Calculated properties

We ran MACE-MPA-0 (machine-learned potential) on TiIn in Pm-3m and found that its energy relative to the CuPt-type phase is -17.94 meV atom⁻¹. When CuNi in Pm-3m is calculated with DFT (LDA) (remark: doubtful: it includes the strain energy of another functional's geometry), the energy relative to the CuPt-type phase is 80.08 meV atom⁻¹. We ran EAM (force field) on NiFe in Pm-3m and found that its energy relative to the CuPt-type phase is -109.4 meV atom⁻¹. When gamma-TiCu in P4/nmm is calculated with DFT (r2SCAN) (remark: doubtful: it includes the strain energy of another functional's geometry), the energy relative to the CuPt-type phase is -296.9 meV atom⁻¹.